DD-PBE0 on HSE06 geometries run on monoclinic ZrO2 [P21/c], Ga on Zr's site next to Ta on Zr's site, charge +1, spin 1/2, about C1 symmetry, nucleus: O with 1 Ga at 1.91 Å and 2 Zr at 2.04 to 2.15 Å, 2.74 Å from the atom with the most spin (remark: a lower, rearranged state exists) finished: a_iso(¹⁷O) = -4.09 MHz, ¹⁷O dipolar hyperfine coupling T (A∥ = a_iso + 2T) = -4.62 MHz, eQV_zz/h at the ¹⁷O nucleus = -2.44 MHz, atomic spin population (Voronoi partitioning) = 0.024 electrons
DFT-HSE06 run on MgO [Fm-3m, No. 225], Li_Mg–v_Mg complex, charge -1, spin 1, about C2v symmetry, nucleus: O with 4 Mg at 2.10 to 2.20 Å and 1 Li at 2.22 Å, with the most spin, mean of 2 alike finished: a_iso(¹⁷O) = -23.1 MHz, ¹⁷O dipolar hyperfine coupling T (A∥ = a_iso + 2T) = -60.2 MHz, eQV_zz/h at the ¹⁷O nucleus = -15.5 MHz, η_Q = 0.05, atomic spin population (Voronoi partitioning) = 0.819 electrons, atomic s spin population ρ_s (PAW sphere) = 0.012 electrons
DD-PBE0 on HSE06 geometries run on baddeleyite-type HfO2, Ba_Hf–Cu_i complex, charge 0, spin 1/2, about C1 symmetry, nucleus: O with 1 Cu at 1.91 Å, 2 Hf at 2.11 to 2.13 Å and 1 Ba at 2.55 Å, 1.91 Å from the atom with the most spin finished: a_iso(¹⁷O) = -28.1 MHz, ¹⁷O dipolar hyperfine coupling T (A∥ = a_iso + 2T) = -17.0 MHz, eQV_zz/h at the ¹⁷O nucleus = 4.94 MHz, atomic spin population (Voronoi partitioning) = 0.095 electrons
DD-PBE0 on HSE06 geometries run on HfZrO4 [Pc, No. 7], F_O–Mg_Hf complex, polar orthorhombic phase, Hf and Zr in alternate (001) planes, charge 0, spin 1/2, on the O site with 1 Hf and 2 Zr at a mean 2.11 Å, about C1 symmetry, nucleus: O with 2 Zr at 2.05 to 2.15 Å and 1 Hf at 2.13 Å, 2.78 Å from the atom with the most spin (remark: this charge is never the stable one) finished: a_iso(¹⁷O) = -5.06 MHz, ¹⁷O dipolar hyperfine coupling T (A∥ = a_iso + 2T) = -4.11 MHz, eQV_zz/h at the ¹⁷O nucleus = 2.14 MHz, atomic spin population (Voronoi partitioning) = 0.021 electrons
PBEsol on HSE06 geometries run on cubic Y2O3 [Ia-3], Hf on Y's site next to interstitial H, charge +1, spin 1/2, on the Y site with 6 O at a mean 2.28 Å, about C1 symmetry, nucleus: O with 4 Y at 2.26 to 2.33 Å and 1 H at 2.48 Å, 2.48 Å from the atom with the most spin (remark: this charge is never the stable one) finished: a_iso(¹⁷O) = -10.4 MHz, ¹⁷O dipolar hyperfine coupling T (A∥ = a_iso + 2T) = -10.0 MHz, eQV_zz/h at the ¹⁷O nucleus = -1.16 MHz, atomic spin population (Voronoi partitioning) = 0.063 electrons
r2SCAN on HSE06 geometries run on quartz (SiO2) [P3_221, No. 154], Hf_Si–S_O complex, charge +3, spin 1/2, about C1 symmetry, nucleus: O with 1 Si at 1.66 Å and 1 Hf at 1.89 Å, 2.93 Å from the atom with the most spin (remark: in a test radical the isotropic part was over 25% off the all-electron value) finished: a_iso(¹⁷O) = -8.85 MHz, ¹⁷O dipolar hyperfine coupling T (A∥ = a_iso + 2T) = -2.90 MHz
DFT-HSE06 run on hafnon (HfSiO4), Cu_Hf, charge +1, spin 2, about C1 symmetry, nucleus: O with 1 Si at 1.62 Å, 1 Cu at 2.06 Å and 1 Hf at 2.17 Å, 2.06 Å from the atom with the most spin (remark: a lower, rearranged state exists) finished: a_iso(¹⁷O) = -12.6 MHz, ¹⁷O dipolar hyperfine coupling T (A∥ = a_iso + 2T) = -7.53 MHz, eQV_zz/h at the ¹⁷O nucleus = 5.05 MHz, η_Q = 0.31, atomic spin population (Voronoi partitioning) = 0.170 electrons, atomic s spin population ρ_s (PAW sphere) = 0.007 electrons
r2SCAN on HSE06 geometries run on bixbyite In2O3, Co_In, charge -1, spin 3/2, on the In site with 6 O at a mean 2.19 Å, about C2 symmetry, nucleus: O with 1 Co at 2.09 Å and 3 In at 2.16 to 2.19 Å, 2.09 Å from the atom with the most spin, mean of 2 alike (remark: in a test radical the isotropic part was over 25% off the all-electron value) finished: a_iso(¹⁷O) = -14.8 MHz, ¹⁷O dipolar hyperfine coupling T (A∥ = a_iso + 2T) = -2.31 MHz
DD-PBE0 on HSE06 geometries run on tetragonal rutile SnO2, Os_Sn, charge +3, spin 1/2, about D2h symmetry, nucleus: O with 3 Sn at 2.05 to 2.08 Å, 3.61 Å from the atom with the most spin, mean of 4 alike finished: a_iso(¹⁷O) = -0.96 MHz, ¹⁷O dipolar hyperfine coupling T (A∥ = a_iso + 2T) = -0.83 MHz, eQV_zz/h at the ¹⁷O nucleus = 6.68 MHz, atomic spin population (Voronoi partitioning) = 0.003 electrons
r2SCAN on HSE06 geometries run on alpha-Al2O3 [R-3c], Hf on Al's site next to a vacancy of Al, charge +2, spin 2, about C1 symmetry, nucleus: O with 3 Al at 1.89 to 1.96 Å, 3.22 Å from the atom with the most spin (remark: the ground state is unsure; in a test radical the isotropic part was over 25% off the all-electron value) finished: a_iso(¹⁷O) = -24.0 MHz, ¹⁷O dipolar hyperfine coupling T (A∥ = a_iso + 2T) = -28.7 MHz
DD-PBE0 on HSE06 geometries run on alpha-quartz GeO2 [P3_121, No. 152], Hf_Ge–v_Ge complex, charge -1, spin 1/2, about C1 symmetry, nucleus: O with 1 Ge at 1.70 Å and 1 Hf at 2.02 Å, part of the defect, 3.42 Å from the atom with the most spin finished: a_iso(¹⁷O) = 0.03 MHz, ¹⁷O dipolar hyperfine coupling T (A∥ = a_iso + 2T) = -0.21 MHz, eQV_zz/h at the ¹⁷O nucleus = -6.58 MHz, atomic spin population (Voronoi partitioning) = 0.000 electrons
DD-PBE0 on HSE06 geometries run on tetragonal SrTiO3, Mg_Ti–H_i complex, charge 0, spin 1/2, about C1 symmetry, nucleus: O with 2 Ti at 1.95 to 1.98 Å and 3 Sr at 2.61 to 2.77 Å, 2.68 Å from the atom with the most spin (remark: this charge is never the stable one; some of the distortion may be the host's own) finished: a_iso(¹⁷O) = -7.38 MHz, ¹⁷O dipolar hyperfine coupling T (A∥ = a_iso + 2T) = -10.1 MHz, eQV_zz/h at the ¹⁷O nucleus = -1.41 MHz, atomic spin population (Voronoi partitioning) = 0.059 electrons